Compound  Space group  Case  Theory  Remark  Result
CaSi  Cmcm  jump of one host Ca atom into a neighboring Ca vacancy, 3.55 Å jump with fractional vector 0, 0.28, -0.5  RPBE  not checked against measurements  migration energy Em 1.11 eV
wet chemical oxidation of the Ge-Sn bond in GeSn (cluster model Ge(OH)3-SnH3) by aqueous H2O2  -  stepwise oxidation mechanism, 3 additional explicit waters, etchant concentration 1 mol/L  B3LYP-D4/C-PCM  this method missed its lab check  Gibbs free energy increase at 25 °C between the two points that define the ωB97M-V barrier 99.8 kJ/mol
hydrogenated amorphous silicon carbonitride (SiCN:H) with 39% H (modelled as Si36N22C28H54)  -  reaction Si-C + HF → Si-F + H-C of one molecule with one Si-C bond, at one 1.89 Å bond picked for a low product, with the attacked Si bonded to 1 H, 1 N and 2 C, and the leaving C to 1 H and 3 Si at angles of 90°, 110° and 146° to the bond  r2SCAN+rVV10  this method missed its lab check on reaction energies; the glass is a bond-switching model  reaction energy relative to the gas-phase molecule and the pristine glass (negative = exothermic) -2.65 eV
amorphous Ga-Zn oxide (Ga:Zn = 1:1)  -  O atom (neighbours Ga at 1.82 Å (which has 3 O), Zn at 1.98 Å (4 O), Zn at 2.02 Å (5 O), Zn at 2.34 Å (5 O); 3.15 Å from the defect) at an O vacancy (charge +1; the missing O was bonded to 2 Ga and 1 Zn; nearest metals Ga at 1.8 Å, Zn at 2.2 Å, Ga at 2.9 Å, Zn at 2.9 Å and Ga at 3.2 Å)  r²SCAN  not checked against measurements; a learned potential made the glass; this form is never the stable one in HSE06  contact hyperfine parameter for O-17 -43.7 MHz; principal value of A(¹⁷O) with the smallest magnitude -31.2 MHz; ¹⁷O HFC tensor principal value of intermediate magnitude -31.5 MHz; ¹⁷O HFC tensor principal value of greatest magnitude -68.5 MHz
hydrogen-free silicon oxycarbide glass with 9 atomic percent carbon (simulated as Si42C10O64)  -  reaction Si-O + HF → Si-F + H-O of one molecule with one Si-O bond, for one 1.67 Å Si–O bond chosen for its low-energy transition state, attacked Si coordinated by 4 O, leaving O by 2 Si, Si–O–Si angle 133°  r2SCAN+rVV10  the glass is a bond-switching model  zero-point correction ΔE_ZPE for the intact molecule adjacent to the bond before reaction (vs. isolated molecule and pristine glass) 0.07 eV; ZPE correction to the TS energy (relative to the gas-phase molecule and the empty glass) 0.01 eV; ZPE correction to the reaction energy (from the gas-phase molecule and pristine glass) 0.12 eV
a free-standing (101) film of 5 cation layers cut from non-polar orthorhombic (Pbcn) ZrO2  -  indexed on a 5.0 × 5.6 × 5.2 Å cell, bare  r2SCAN+rVV10  not checked against measurements; the Pbcn crystal isn't quite a minimum; the film left that phase as it relaxed, and what it became depends on the search; the k-mesh can miss a band edge  ionization energy of the surface with the higher vacuum level 6.99 eV; IP (surface with the lower vacuum level) 6.05 eV; EA (higher-vacuum-level surface) 3.14 eV; E_vac − E_CBM on the side where the vacuum level is lower 2.20 eV; calculated Eg (counting any surface states) 3.85 eV
the gas-phase reaction Si(CH3)3(OH) → C2H6 + Si(CH3)(OH)  -  -  ωB97M(2)//PBE0-D3(BJ)  not checked against measurements  ΔH_298K of reaction 229.0 kJ/mol
Al2O3/Al0.25Ga0.75N(0001)  -  Al atom (bonded to 2 O at 1.80 to 1.87 Å and 2 N at 1.88 to 1.90 Å; 1.9 Å from the defect's centre; 0.8 Å into the Al0.25Ga0.75N from the interface at the Ga face (0001) of Al0.25Ga0.75N) at an N vacancy (charge +1; 1.5 Å into the Al0.25Ga0.75N from the interface at the Ga face (0001) of Al0.25Ga0.75N) in a stack  r2SCAN ΔSCF on HSE06 geometries  atoms' shifts narrowly missed their lab check; one small model of the interface; the glass has partly ordered; includes a wider rearrangement of the stack; atoms move off their sites; the frozen core made Al's shifts 12% off in test molecules  Al 2p core-level shift relative to the mean binding energy inside defect-free Al0.25Ga0.75N 0.92 eV
a-In–Ga–Zn–O with cation ratio In:Ga:Zn = 2:1:1  -  O atom (of a hydroxyl; neighbours Zn at 1.96 Å (which has 4 O), In at 2.22 Å (6 O); H at 0.968 Å; 0.97 Å from the defect) at interstitial H (charge -1; as a hydroxyl; nearest metals Zn at 2.4 Å, Ga at 2.9 Å, In at 2.9 Å, In at 2.9 Å and In at 3.0 Å)  LAK on r2SCAN geometries  such values missed their lab check; a learned potential made the glass; it may ionize in a larger cell; metals trap two of the electrons, and in HSE06 such forms are almost never as stable as charge +1  ¹⁷O quadrupole coupling C_Q (eQV_zz/h) -6.62 MHz; electric field gradient asymmetry parameter 0.34
NF3 adsorbate on a hydroxylated TiO2(001) anatase surface with a terminal OH coverage of 4.7 per nm²  -  not dissociated, surface concentration 0.78E14 cm-2  RPBE-D3//r2SCAN+rVV10  not checked against measurements; the real surface's reconstruction is left out; at best metastable, as a reacted form is lower in r2SCAN+rVV10  E_slab+ads − E_slab − E_ads,free -0.16 eV
otherwise H-covered Si(001)-2×1 with unrebonded SB steps  -  reaction CH3* + H* → CH4(g) (recombinative desorption) at two neighbouring atoms of a step's edge (Ge-CH3 and Ge-H), 4.73 nm² cell  HSE06-D3(BJ)//r2SCAN+rVV10 with a ωB97M-V cluster correction  r2SCAN+rVV10 missed its lab check on barriers; a spin crossing wasn't calculated; a state with two lone dangling bonds may have a lower, spin-polarized form  ΔE‡ 2.82 eV
borophosphosilicate glass with three B and two P to 14 Si (modelled as Si28B6P4O75)  -  one H2O molecule, at one cell's lowest site, centred 1.93 Å from the nearest atom of the undisturbed glass, closest contact H to O 1.44 Å  rev-vdW-DF2 on r2SCAN+rVV10 geometries  not checked against measurements; the glass is a bond-switching model  solution energy (relative to the free gas, negative if bound) -0.54 eV
attack of two HF molecules in water that cleaves the Hf–O bond of Hf(OH)3-OHf(OH)3 (a molecular model of HfO2)  -  with 3 extra waters treated explicitly, 1 mol L⁻¹ preassembled etchant, metal first coordinates the incoming group  LC-ωPBE-D3(BJ)/SMD//B3LYP-D4  this method missed its lab check; the metal has fewer neighbors than in many solids, so may react far more easily than its film; the metal may hold too few waters; ωB97M-V's barriers on metals are below measured ones; forms with a further bridge, which can be much lower, were left out  Δ‡G at 25 °C (greatest increase from the reactants or any preceding local minimum) 60.9 kJ/mol; lg(k/s⁻¹) per bond from Eyring theory at 25 °C and c(preassociated etchant) = 1 mol/L 2.1
pair of neutral Ni and Tl atoms in vacuum  -  pair energy minus the sum of the isolated-atom energies, lowest state found  scalar-relativistic ωB97M-V  not checked against measurements; lacks spin-orbit coupling, which matters here  interatomic potential at 1 Å 186.5 eV; interatomic potential at 1.1 Å 119.7 eV; interatomic potential at 1.2 Å 77.02 eV; interatomic potential at 1.3 Å 49.29 eV; interatomic potential at 1.4 Å 31.52 eV; interatomic potential at 1.5 Å 19.89 eV
the Σ3 (55-1)/(117)[1-10] asymmetric tilt grain boundary in rock-salt TiN  -  -  LAK + Landauer transport  the same calculation in r2SCAN missed its lab check on pure metals' clean boundaries; a lower structure may exist  area-specific resistance 1.63 fΩ m²; electron reflection coefficient R (mean), (55-1) side incidence 68.0 %; electron reflection coefficient R (mean), (117) side incidence 65.0 %; Landauer conductance per unit cross-sectional area 0.4072 ×10¹⁵ S/m²
corundum (Al2O3)  -  Li_i defect, in the lowest-energy configuration along its migration path  r²SCAN  a rival form or path lies close; not checked against measurements  relaxation volume for q = +1, EF at the VBM 4.2 Å3; relaxation volume of the defect with charge +1, electron chemical potential at the CBM 12.1 Å3
a-In–Ga–Zn–O with cation ratio In:Ga:Zn = 1:3:6  -  Zn atom (bonded to 4 O; 3.08 Å from the defect) at an O vacancy (charge 0; the missing O was bonded to 1 Ga and 3 Zn; nearest metals Zn at 2.1 Å, Zn at 2.1 Å, Zn at 2.5 Å, Ga at 2.6 Å and Ga at 3.1 Å)  r²SCAN  not checked against measurements; a learned potential made the glass; with the core hole its sign may differ  initial-state zinc 1s core-electron binding energy minus its mean value in the film without defects 0.12 eV; initial-state chemical shift of the Zn 1s XPS binding energy from the same atom's defect-free value 0.03 eV
gas-phase reaction MoO2Br2 + Si(OH)(CH3)(OSiH3)2 → MoO2(OSi(CH3)(OSiH3)2)Br + HBr  -  second reactant: a molecular model of a silanol beside a methyl; surface modeled: a low-k organosilicate  transition-state theory with Eckart tunneling on ωB97M-V//ωB97X-D3(BJ)  not checked against measurements  log10 of the ratio of reaction rate to collision rate at 100 °C in the high-pressure limit -11.4; log10 of the ratio of reaction rate to collision rate at 200 °C in the high-pressure limit -10.7; log10 of the ratio of reaction rate to collision rate at 300 °C in the high-pressure limit -10.2; log10 of the ratio of reaction rate to collision rate at 400 °C in the high-pressure limit -9.8
O vacancy near the interface of SiO2 deposited on the polar faces of GaN  -  amorphous SiO2 on GaN(0001) (Ga face), interface no. 1, 0.7 Å from the interface into the SiO2, nearest neighbours 2 Ga + 1 Si  r²SCAN  one site in one model; shallow levels aren't counted  lowest-energy charge state with the Fermi level at the GaN valence band edge 2 e; thermodynamically stable charge state at EF = E_CBM in GaN 0.00 e
InGaZnO4 (amorphous, quench rate = 3 K/ps)  -  O atom (neighbours Zn at 1.99 Å (which has 4 O), In at 2.17 Å (6 O), In at 2.25 Å (6 O), In at 2.27 Å (6 O); 2.47 Å from the defect) at interstitial H (charge 0; as H on metal; nearest metals Zn at 1.8 Å, Zn at 1.9 Å, In at 2.5 Å, Ga at 2.8 Å and Zn at 3.4 Å)  LAK on r2SCAN geometries  a learned potential made the glass; the structure isn't a minimum in HSE06; this form is never the stable one in HSE06  integrated s spin density within the atom's PAW sphere 0.003 electrons; atomic p spin population (PAW sphere) 0.072 electrons
the gas-phase ligand exchange Ir(acac)(CO)2 + AlCl3 → IrCl(CO)2 + Al(acac)Cl2  -  acac: acetylacetonate  ωB97X-D3(BJ)  -  R_Ir–O (reacting bond in reactant 1) 2.04 Å; MBO of the reacting Ir–O bond in reactant 1 0.94; Hirshfeld charge q_Ir in reactant 1 0.09 e; length of the reacting Al–Cl bond in the second reactant 2.07 Å; Mayer's bond order for the reacting aluminum-chlorine bond in the second-listed reactant 1.27; Al Hirshfeld charge (reactant 2) 0.54 e
reaction Rh(hfac)(CO)2(g) + 2 CH3OH(g) → Rh(s) + 3/2 C2H2(g) + 6 CO(g) + 6 HF(g)  -  hfac: hexafluoroacetylacetonate  r2SCAN+rVV10//rev-vdW-DF2  this method missed its lab check, putting depositions too far uphill  electronic reaction energy ΔEr 7.82 eV; thermodynamic driving force as ΔG of reaction at 200 °C, each gas at 1 bar -0.58 eV; thermodynamic driving force as ΔG of reaction at 300 °C, each gas at 1 bar -2.15 eV; thermodynamic driving force as ΔG of reaction at 400 °C, each gas at 1 bar -3.73 eV
GaN (P63mc) with Mg on 1.39% of the Ga sites (6.1×10²⁰ cm⁻³)  -  periodic array of neutral dopants, at the undoped r2SCAN lattice, no spin-orbit coupling  LAK on r2SCAN geometries  not checked against measurements  v_doped/v_undoped (band velocity at the Fermi surface, supercell folding corrected) 0.93; spectral weight of the unfolded band at the Fermi surface 77 %; Mg band character at EF 0.5 %; contribution of the replaced host atom to the band at the Fermi surface before doping 0.3 %
gas-phase reaction MgEtCl → MgCl + Et  -  -  PBE0-D3(BJ)  not checked against measurements  ΔH_diss(298 K) of the bond 220.7 kJ/mol; reaction entropy at 298 K and 1 bar 159 J/(mol K)
clean (010)-oriented NiSi surface (Pnma convention, b shorter than a and c)  -  Cl atom (in CH3AlCl; bonded to Al, and to Ni of the surface) of reacted AlMe2Cl (split into CH3AlCl (on Ni and Si) and CH3 (on Si)), adsorbate coverage of 0.89 per nm²  r2SCAN ΔSCF on r2SCAN+rVV10 geometries  its lab check passed, but had no case like this; the thin slab distorts; the surface is metastable, as it has a lower form; other products may be lower  Cl 2p3/2 binding energy (referenced to the Fermi level, calibrated to one measured line) 198.84 eV
beta-N4Si3  -  Re_Si defect, most stable geometry for each charge state  DD-r2SCAN  the supercell may bias an open shell's anisotropy; not checked against measurements  slope of the defect formation energy versus biaxial strain in the (001) plane (tensile positive) for charge state 0 -133 meV/%; lowest slope of formation energy vs. tensile strain among defect orientations, uniaxial stress along [100], charge 0 -106 meV/%; dE_f/dε for uniaxial stress ∥ [100] (ε > 0 in tension, q = 0, max. over orientations) 24 meV/%
calcium-doped HfO2 in the polar Pca2_1 phase, Ca on 3.12% of cation sites with compensating V_O on 1.56% of O sites  -  (001) film, 0% biaxial strain, Hf31CaO63 SQS cell, single domain, axis 1 = long axis, axis 3 ∥ P (fluorite reference)  r²SCAN  not checked against measurements  d33,f along the film normal -2.94 pm/V
gaseous ReOF  -  name: fluorooxorhenium  ωB97M-V without VV10//ωB97X-D3(BJ)  -  dipole moment 1.20 D
slab model of the monoclinic Hf0.5Zr0.5O2 (-111) surface (P21/c, free-standing, 5 cation layers)  -  alternating Hf/Zr layers, coverage of 1 HCl per 44 Å² surface cell on each side  r2SCAN+rVV10  not checked against measurements; sensitive to the arrangement of H; the k-mesh can miss a band edge  mean ionization potential (IP) of the top and bottom surfaces 7.23 eV; E_vac − E_CBM averaged over both faces 3.03 eV; calculated Eg (counting any surface states) 4.20 eV
the reaction BCl* + H* → HCl* + B* on Cu(111)  -  -  r2SCAN+rVV10//rev-vdW-DF2  not checked against measurements  ΔE_rxn (species adsorbed separately) 2.27 eV
CRh3Y  Pm-3m, no. 221  geometry optimized at the r²SCAN level  GGA-PBEsol  -  average Fermi velocity 5.36 ×10⁵ m/s
2H-WSe2  P63/mmc  interstitial Ru  r2SCAN+rVV10  this charge state isn't settled  Q_Bader(Ru), q = 0 0.20 e